Calculated properties

Calculations on a (11-20) film of AlBN2 (about 7 Å thick ({110} on the underlying cubic axes), with Sc for the outermost Al) with HSE03 yield a computed bandgap energy of 2.18 eV. Calculations on the (1 0 1) face of L10 FeNi (space group P4/mmm) (12.3 Å slab) with DFT-LDA yield a computed bandgap energy of 0.00 eV. With rev-vdW-DF2, we obtain for Sr2PdO3 (space group Immm) a computed bandgap energy of 0.17 eV. Measurements on bulk Al0.25Ga0.25In0.5P (alloy, F-43m) find a band gap of 2.25 eV (disordered alloy, at direct-indirect crossover composition). With r2SCAN meta-GGA, we obtain for the (010) surface of In2AlGaP4 (space group Cm) (6.1 Å film) a computed bandgap energy of 0.90 eV. With PBE+D3, we obtain for a two-dimensional (2D) nanosheet of ordered GaSe₀.₅S₀.₅ (space group P3m1) (1 layer thick) a computed bandgap energy of 2.42 eV. Calculations on Sc3InN4 (space group I4/mmm) with r2SCAN meta-GGA yield a computed bandgap energy of 1.00 eV. With GFN1-xTB (tight binding), we obtain for ordered Sn₀.₁Ge₀.₁Si₀.₈C (space group P1) a computed bandgap energy of 1.93 eV. When CdTeMoO6 (P-421m) is measured, the band gap is 3.59 eV (tetragonal). Calculations on CdTeMoO₆ (space group P4̄2₁m) with HSE06@PBE yield a computed bandgap energy of 4.59 eV.